Calculated properties

- wurtzite zinc oxide, Ru dopant on a Zn site (Ru(Zn)), charge 0, spin 2, about Cs symmetry, nucleus: Zn with 4 O at 1.96 to 1.97 Å, 3.15 Å from the atom with the most spin, mean of 2 alike: PBEsol on HSE06 geometries (remark: the isotropic part lacks core polarization) a_iso(⁶⁷Zn) -0.55 MHz, ⁶⁷Zn dipolar hyperfine coupling T (A∥ = a_iso + 2T) -0.33 MHz